Computed values

When Cd2Ge3TeS5 (space group Cc) is calculated with DFT-HSE06, the theoretical bandgap energy is 2.3 eV.
When Lu3Mg2AlTi2O12 (space group I41/acd) is calculated with DFT-HSE06, the theoretical bandgap energy is 4.8 eV.
When SrLa2O4 (space group I-42d) is calculated with DFT-r2SCAN, the theoretical bandgap energy is 4.2 eV.
When Li2Mn(CO3)F2 (space group Pbam) is calculated with DFT-HSE06, the theoretical bandgap energy is 5.7 eV.
We ran DFT-HSE06 on KAgTa2Si4O14 (space group P21) and found that its theoretical bandgap energy is 5.5 eV.
When MgBe3Te4 (space group I-42m) is calculated with DD-r2SCANH with spin-orbit coupling, the theoretical bandgap energy is 2.9 eV.
We ran r2SCANh on CuAu-ordered GaAlAs2 (space group P-4m2) and found that its theoretical bandgap energy is 2.0 eV.
When SiAsS (space group P-1) is calculated with DFT-HSE06, the theoretical bandgap energy is 1.9 eV.